Ti2MoPd3Ge3 (space group Amm2); HSE06 hybrid DFT; DOS within ~0.2 eV of E$_{F}$ 0.482 states/eV per atom
A15 Cr$_{3}$Ge, -3% (111) biaxial strain; HSE06 hybrid DFT; DOS within ~0.2 eV of E$_{F}$ 0.529 states/eV per atom; ΔE vs. the undeformed cell 34.08 meV per atom; average in-plane stress (tensile positive) -16.54 GPa
SnInHf (space group Cmcm); DFT-LDA; DOS within ~0.2 eV of E$_{F}$ 0.497 states/eV per atom
PbPtAl$_{2}$Sr (space group I4mm); BEEF-vdW; DOS within ~0.2 eV of E$_{F}$ 0.336 states/eV per atom